Within SOGGA, CuNiSi2Zr (I-4m2) is found to have a density of states within about 0.2 eV of the Fermi level of 0.277 states/eV per atom, a shear modulus (Hill average) of 93.80 GPa, a Young's modulus (Hill average) of 239.4 GPa, an elastic constant C11 of 268.2 GPa, an elastic constant C12 of 116.2 GPa and an elastic constant C13 of 136.2 GPa.
Co2PdPt5 (I4/mmm) was studied in r2SCAN, where its volume equals 14.4 Å³ per atom.
CdMg2O4Zn (R-3m) (under 5 GPa) was studied in r2SCAN, where its mean lattice thermal conductivity at 300 K equals 10.39 W/(m K), its lattice thermal conductivity across the c axis at 300 K equals 11.98 W/(m K), its lattice thermal conductivity along the c axis at 300 K equals 7.205 W/(m K) and its mean lattice thermal conductivity at 300 K with a single isotope of each element equals 10.74 W/(m K).
Ga5InP6 (Pmm2) was studied in r2SCAN, where its calculated smallest direct gap equals 1.780 eV.
Pb3S3SeSn (Pmmm) was studied in r2SCAN+SOC (remark: doubtful: the cell and its end members may not have kept one structure), where its energy of mixing from Pb4S3Se and Sn4S3Se in the Pmmm structure equals 0.752 meV/atom.
Within TM, AsPdS4V2 (P-3m1) is found to have a density of states within about 0.2 eV of the Fermi level of 0.487 states/eV per atom.
LaPd4Pt (Cmmm) was studied in r2SCAN+SOC, where its formation energy equals -0.66 eV per atom.
Within HSE12s+SOC, Au2ZrP2 (P-3m1) is found to have a calculated band gap of 0.00 eV.
Ag2CdTiSe2Te2 (Fmm2) was studied in PBEsol, where its volume equals 28.3 Å³ per atom.
Within PBEsol, ordered Hg0.375Cd0.625S (R3m) is found to have a shear modulus (Hill average) of 16.94 GPa, a Young's modulus (Hill average) of 46.52 GPa, an elastic constant C11 of 89.97 GPa, an elastic constant C12 of 49.78 GPa and an elastic constant C13 of 43.77 GPa.
Within PBEsol on HSE06 bands with spin–orbit coupling, Hf2N2S (P-3m1) is found to have a hole mobility at 300 K (in the basal plane) of 142.8 cm²/(V s), a hole mobility at 300 K (along c) of 206.8 cm²/(V s), a hole mobility at 300 K (along the stress) of 206.8 cm²/(V s) and a hole mobility at 300 K (across the stress, on average) of 142.8 cm²/(V s).
Pt7Zn (Fm-3m) was studied in PET-OMat-S (machine-learned potential), where its bulk modulus equals 214 GPa.